DFT results

Compound; Space group; Functional; Result
Al2B4Mn3; Immm; r²SCAN; "density 5.03 g/cm³; cohesive energy 4.93 eV/atom; states at Fermi level 0.328 per eV per atom"
CoGeLiTi; F-43m; r²SCAN; "density 6.39 g/cm³; cohesive energy 4.22 eV/atom"
GaInNa4Pd2Pt2; P2/m; r²SCAN; "density 6.98 g/cm³; energy above competing phases 81 meV/atom; cohesive energy 3.27 eV/atom; states at Fermi level 0.33 per eV per atom"
Hf6N7Rb; R3m; r²SCAN; "density 11.65 g/cm³; energy above competing phases 33 meV/atom; cohesive energy 6.91 eV/atom; states at Fermi level 0.21 per eV per atom"